Simulation summary

## adsorbate-free wurtzite-structure ZnO(10-10), ordered monolayer of the sulfonic acid C6H6O3S (R-SO3H → RSO3* + H*, R = phenyl, H* on a surface anion), packing density 2.98 molecules/nm², 1 per supercell
r2SCAN+rVV10 on rev-vdW-DF2 geometries results
remark: not checked against measurements
reaction energy per molecule (from the uncoated surface and the gas, negative if favourable): -3.23 eV